First-principles data

| Formula | Space group | Functional | DOS near EF (about ±0.2 eV) [states/eV per atom] | Average vF [10⁵ m/s] |
|---|---|---|---|---|
| TiPd2 | I4/mmm | optB88-vdW | 0.674 | 3.265 |